Calculated properties

Crystal; Space group; System; Method; Remark; Result
CuAgS; Pnma, #62; -; DFT-LDA; doubtful: it includes the strain energy of another functional's geometry; formation energy -0.13 eV atom⁻¹
Al₂Co₄ScZr; P4/mmm, #123; -; rev-vdW-DF2; -; net magnetic moment μ 0.17 μ_B/atom
InB3P4; P-4m2; Se substituting for P (next to 4 B), 25% Se; LDA+SOC; -; D(E) averaged from about 0.4 eV below to about 0.4 eV above E_F 0.310 states/eV per atom
ScY₂Mg; P4mm, #99; (110) surface plane, thickness t = 9.9 Å; r2SCAN meta-GGA; -; D(E) averaged from about 0.2 eV below to about 0.2 eV above E_F 1.559 states/eV per atom
SnCu₂MgTe₄; I4̄2m, #121; Ga atom occupying a Sn lattice site, 1 of 4 replaced; MACE-MPA-0 (machine-learned potential); -; substitutional energy -0.30 eV
Sc6PTe3Se2; C2/m; -; GGA-PBEsol; -; D(E) averaged from about 0.4 eV below to about 0.4 eV above E_F 0.470 states/eV per atom
SnAg₃; P6₃/mmc, #194; (0001) surface plane, thickness t = 9.5 Å; rev-vdW-DF2; doubtful: it includes the strain energy of another functional's geometry; surface formation energy 0.81 J m-2
ZnBeSe₂; Pmn2₁, #31; (010) surface plane, thickness t = 7.6 Å; HSE06 hybrid DFT; -; conduction band minimum below the vacuum level 2.65 eV
Ba2AuN; R3m; (11-20) surface, 4.0 Å film; r2SCAN+D4; -; conduction band minimum below the vacuum level 1.48 eV
Fe2CoNi; Cm; neutral Ni vacancy, 36-atom cell; r2SCAN meta-GGA; doubtful: the cells may differ in a second way, such as a distortion that only some of them made, so their differences needn't come from the stated change; "mean outward displacement of first-shell atoms from the defect site -0.023 Å; maximum host-atom displacement Δr_max 0.268 Å"
InGa2Al3Sb2P4; P1; -; r2SCAN meta-GGA; -; "harmonic mean of the directional hole effective masses 0.321 m_0; energy relative to the composition-weighted average of InGa₂Al₃Sb₆ and InGa₂Al₃P₆ in their R3 forms 44.14 meV per atom"
LaAg4Sn; F-43m; -; rSCAN; -; D(E) averaged from about 0.4 eV below to about 0.4 eV above E_F 0.500 states/eV per atom
FePt3Ga; C2/c; (001) surface, 8.7 Å film; HISS; doubtful: the cells may be in different spin or electronic states, so their differences needn't come from the stated change; largest atomic spin magnetic moment 3.593 Bohr magnetons
Mg3Cd4ZnO8; Pmm2; neutral Mg vacancy (site 2 of 2), 32-atom cell, from the pure elements; AM05; doubtful: it includes the strain energy of another functional's geometry; defect formation energy 7.48 eV
NiRhP; P4/nmm, #129; (100) surface plane, thickness t = 3.5 Å; HISS; doubtful: it includes the strain energy of another functional's geometry; surface formation energy 1.80 J m-2
GaZr₃Se; Cmcm, #63; -; r2SCAN+SOC; -; formation energy -0.84 eV atom⁻¹